DFT results

formula & symmetry & system & theory & remark & result \\
\hline
Ti3SiC2 & P63/mmc & gallium interstitial migration & PBEsol on r2SCAN geometries & not checked against measurements & migration barrier within the (001) plane 0.22 eV; upper bound on the migration barrier for three-dimensional diffusion 8.74 eV; highest saddle-point energy along the Ga diffusion path relative to bulk Ga 1.32 eV \\
Ru2Al3 & I4/mmm & Hf migration by the vacancy mechanism, on Al's site, paired with a vacancy of Al & RPBE on r2SCAN geometries & not checked against measurements; a lower, disordered structure isn't counted; an upper bound; activation energies built on it missed their lab check & migration barrier within the (001) plane 1.30 eV; upper bound on the migration barrier for three-dimensional diffusion 3.51 eV; peak energy of the highest impurity–vacancy exchange step, measured from the most strongly bound impurity–vacancy pair 0.95 eV \\
Os & P63/mmc & vacancy-assisted iridium migration, on the Os sublattice, in a pair with one Os vacancy & PBEsol on r2SCAN geometries & not checked against measurements & migration barrier within the (001) plane 3.29 eV; upper bound on the migration barrier for three-dimensional diffusion 3.47 eV; peak energy of the highest impurity–vacancy exchange step, measured from the most strongly bound impurity–vacancy pair 3.08 eV; solute–vacancy binding energy (positive = attractive) 0.18 eV \\
c-BN & - & silver interstitial migration, path: the lowest for long-range travel, charge 0 & hybrid DFT (HSE06) & not checked against measurements & migration barrier Em 2.87 eV; migration volume ΔVm = ∂Em/∂P 0.0 Å3; rate of change of the diffusion barrier with equibiaxial tensile strain in the (001) plane, lowest value over orientations -30 meV/%; biaxial strain sensitivity of the activation energy for migration, (001) plane, tension positive, signed maximum over orientations 33 meV/%; minimum strain derivative of the migration barrier over orientations, uniaxial stress along [110] (tensile strain positive) -310 meV/%; maximum strain derivative of the migration barrier over orientations, uniaxial stress along [110] (tensile strain positive) 280 meV/% \\
Ti adatom on TiSi2(011) (C54 phase, Si-terminated) & - & top atoms shifted to the lowest form found in the cut's own cell, with a the shortest axis and c the longest & DFT (r2SCAN) & this method missed its lab check on pure metals' adatoms; its lowest form is Si vacancy plus Si adatom plus Ti adatom; a lower path may exist; a lower form of the defect may exist; uses lower magnetic states in which it wasn't relaxed; this form of the face wouldn't be stable in equilibrium & activation energy for migration along [-100] 1.57 eV; height of the saddle point above the unreconstructed defect for motion along [-100] 1.29 eV; migration barrier perpendicular to [-100] 1.61 eV; ΔE_mig (⊥ [-100], relative to lowest metastable state on path) 1.33 eV \\
molybdenum carbide MoC & P-6m2 & vacancy-assisted tantalum migration, on the Mo sublattice, in a pair with one Mo vacancy & RPBE on r2SCAN geometries & not checked against measurements; activation energies built on it missed their lab check & migration barrier within the (001) plane 2.97 eV; upper bound on the migration barrier for three-dimensional diffusion 3.11 eV; peak energy of the highest impurity–vacancy exchange step, measured from the most strongly bound impurity–vacancy pair 2.53 eV \\
zirconium silicide ZrSi2 & Cmcm & palladium interstitial migration, lattice parameters ordered b > a > c & DFT (r2SCAN) & not checked against measurements & migration barrier within the (010) plane 2.45 eV; upper bound on the migration barrier for three-dimensional diffusion 5.00 eV; highest saddle-point energy along the Pd diffusion path relative to bulk Pd 2.22 eV \\
niobium nitride Nb2N & P-31m & vacancy-assisted zinc migration, on the Nb sublattice, in a pair with one Nb vacancy & optB86b-vdW on r2SCAN geometries & not checked against measurements; activation energies built on it missed their lab check & migration barrier within the (001) plane 3.03 eV; upper bound on the migration barrier for three-dimensional diffusion 3.28 eV; peak energy of the highest impurity–vacancy exchange step, measured from the most strongly bound impurity–vacancy pair 0.47 eV \\
body-centered cubic Ta & - & vacancy-assisted diffusion of substitutional cobalt on tantalum sites, path: the lowest for long-range travel & DFT-PBEsol & - & migration barrier Em 1.63 eV \\
niobium nitride NbN & P-6m2 & vacancy-assisted cadmium migration, on the N sublattice, in a pair with one N vacancy & RPBE on r2SCAN geometries & not checked against measurements; an upper bound; a structure wasn't relaxed in its final electronic state; activation energies built on it missed their lab check & migration barrier within the (001) plane 2.69 eV; upper bound on the migration barrier for three-dimensional diffusion 3.78 eV; peak energy of the highest impurity–vacancy exchange step, measured from the most strongly bound impurity–vacancy pair 1.17 eV \\
diffusion of the pair of substitutional Cl and a vacancy on Ni sites along the Σ5 (210)[001] symmetric tilt grain boundary in CsCl-type NiAl & - & - & DFT-PBEsol & not checked against measurements; a lower path may exist & migration energy barrier in the [001] direction 1.51 eV; migration energy barrier in the [1-20] direction 2.72 eV; lowest-direction migration energy relative to bulk -1.28 eV; migration barrier in the easiest direction minus the bulk's, plus the segregation energy -2.93 eV \\
RhAl & Pm-3m & Fe migration by the vacancy mechanism, on Rh's site, paired with a vacancy of Rh & optB86b-vdW on r2SCAN geometries & not checked against measurements; an upper bound; activation energies built on it missed their lab check & migration energy for three-dimensional diffusion 3.79 eV; peak energy of the highest impurity–vacancy exchange step, measured from the most strongly bound impurity–vacancy pair 3.62 eV \\
titanium aluminum carbide Ti2AlC & P63/mmc & antimony interstitial migration & optB86b-vdW on r2SCAN geometries & not checked against measurements & migration barrier within the (001) plane 1.39 eV; upper bound on the migration barrier for three-dimensional diffusion 9.01 eV; highest saddle-point energy along the Sb diffusion path relative to bulk Sb 1.35 eV \\
niobium carbide NbC & Fm-3m & vacancy-assisted scandium migration, on the Nb sublattice, in a pair with one Nb vacancy & DFT (r2SCAN) & not checked against measurements; activation energies built on it missed their lab check & migration energy for three-dimensional diffusion 5.05 eV; peak energy of the highest impurity–vacancy exchange step, measured from the most strongly bound impurity–vacancy pair 4.38 eV \\
diffusion of the pair of substitutional S and a vacancy on Si sites in bulk tetragonal MoSi2 & - & - & rev-vdW-DF2 & the same calculation in r2SCAN missed its lab check & migration activation energy 1.08 eV \\
IrAl intermetallic & Pm-3m & vacancy-assisted titanium migration, on the Al sublattice, in a pair with one Al vacancy & PBEsol on r2SCAN geometries & not checked against measurements; activation energies built on it missed their lab check & migration energy for three-dimensional diffusion 3.47 eV; peak energy of the highest impurity–vacancy exchange step, measured from the most strongly bound impurity–vacancy pair 3.47 eV \\
zinc-blende GaP & - & gold interstitial migration, path: the lowest for long-range travel, charge +1 & DFT-PBEsol & not checked against measurements & migration barrier Em 0.44 eV \\
zinc-blende BAs & - & vacancy-assisted diffusion of substitutional silicon on boron sites, path: the lowest for long-range travel, charge -2 & hybrid DFT (HSE06) & not checked against measurements & migration barrier Em 3.79 eV; migration volume ΔVm = ∂Em/∂P 2.1 Å3; rate of change of the diffusion barrier with equibiaxial tensile strain in the (001) plane, lowest value over orientations -107 meV/%; biaxial strain sensitivity of the activation energy for migration, (001) plane, tension positive, signed maximum over orientations 84 meV/%; minimum strain derivative of the migration barrier over orientations, uniaxial stress along [110] (tensile strain positive) -58 meV/%; maximum strain derivative of the migration barrier over orientations, uniaxial stress along [110] (tensile strain positive) 67 meV/% \\
Ir & Fm-3m & vacancy-assisted scandium migration, on the Ir sublattice, in a pair with one Ir vacancy & RPBE on r2SCAN geometries & not checked against measurements & migration energy for three-dimensional diffusion 2.32 eV; peak energy of the highest impurity–vacancy exchange step, measured from the most strongly bound impurity–vacancy pair 1.04 eV; solute–vacancy binding energy (positive = attractive) -0.01 eV \\
3C-Ag & - & vacancy-assisted diffusion of substitutional tin on silver sites, path: the lowest for long-range travel & RPBE & - & migration barrier Em 0.56 eV \\
molybdenum silicide Mo3Si & Pm-3n & indium interstitial migration & DFT (r2SCAN) & not checked against measurements & migration energy for three-dimensional diffusion 2.88 eV; highest saddle-point energy along the In diffusion path relative to bulk In 10.82 eV \\
RuAl intermetallic & Pm-3m & vacancy-assisted yttrium migration, on the Al sublattice, in a pair with one Al vacancy & PBEsol on r2SCAN geometries & not checked against measurements; a structure wasn't relaxed in its final electronic state; an upper bound; activation energies built on it missed their lab check & migration energy for three-dimensional diffusion 3.58 eV; peak energy of the highest impurity–vacancy exchange step, measured from the most strongly bound impurity–vacancy pair 2.57 eV \\
vanadium nitride VN & P-6m2 & vacancy-assisted magnesium migration, on the V sublattice, in a pair with one V vacancy & RPBE on r2SCAN geometries & not checked against measurements; a structure wasn't relaxed in its final electronic state; activation energies built on it missed their lab check & migration barrier within the (001) plane 2.48 eV; upper bound on the migration barrier for three-dimensional diffusion 2.91 eV; peak energy of the highest impurity–vacancy exchange step, measured from the most strongly bound impurity–vacancy pair 0.96 eV \\
zirconium nitride ZrN & Fm-3m & vacancy-assisted bismuth migration, on the N sublattice, in a pair with one N vacancy & DFT (r2SCAN) & not checked against measurements; activation energies built on it missed their lab check & migration energy for three-dimensional diffusion 3.06 eV; peak energy of the highest impurity–vacancy exchange step, measured from the most strongly bound impurity–vacancy pair 2.58 eV \\